r2SCAN run on cubic gallium arsenide (F-43m), substitutional Cr on the Ga site at the As core of the Lomer edge dislocation, Burgers vector 1/2⟨110⟩, line along ⟨110⟩, glide plane (001), core structure: 5/7 ring, one defect per 16.0 Å of line (remark: the crystal between the cell's cores is strongly sheared) finished: Cr nearest-neighbour distance at the dislocation core (q = -1) = 2.54 angstrom, Löwdin atomic charge of Cr at the dislocation core (defect charge state -1) = 0.87 e, Hirshfeld μ(Cr), core site, charge state -1 = 3.82 Bohr magnetons, distance r from the core center, most stable site, charge state -1 = 3.2 angstrom, Voronoi excess volume, before segregation, of its most favourable core site at charge -1 = 18.9 %